Sc(CH3CH(CH2)CH3)I2 adsorbed on Al/Sc-terminated Al3Sc(111) by rev-vdW-DF2 => shortest bond from adsorbate Sc to surface Al 2.81 Å, shortest bond from adsorbate Sc to surface Sc 3.46 Å, shortest bond from adsorbate C to surface Sc 2.55 Å, shortest bond from adsorbate H to surface Sc 2.26 Å, shortest bond from adsorbate I to surface Sc 2.94 Å, longest Sc-C bond length within the adsorbate 2.65 Å